First-principles data

* diamond cubic Si in Fd-3m, Se on Si's site next to Te on Si's site, charge +1, spin 1/2, about C3v symmetry, nucleus: Si with 4 Si at 2.36 Å, 5.81 Å from the atom with the most spin, mean of 6 alike: HSE06 (remark: probably depends on the cell's size; sensitive to the k-mesh; the isotropic part lacks core polarization) ²⁹Si isotropic hf coupling (A_xx + A_yy + A_zz)/3 -17.1 MHz, anisotropic ²⁹Si hyperfine constant b (A∥ = a + 2b) -0.45 MHz
* InAlP2 (P-4m2) with Si replacing 6.25% of the P atoms, i.e. 1.4×10²¹ Si atoms per cm³, ordered alloy, periodic array of neutral dopants, at the undoped r2SCAN lattice, no spin-orbit coupling: LAK on r2SCAN geometries (remark: not checked against measurements) percentage contribution of silicon to the conduction band minimum (CBM) 1.3 %, E_c(minority spin) − E_c(majority spin) 0.021 eV